Computed values

Cu$_{2}$GeTe$_{3}$ [Imm2], uniaxially strained by +0.5% along [001] by DFT-r2SCAN => distance from Ge to its farthest first-shell neighbor 2.713 Å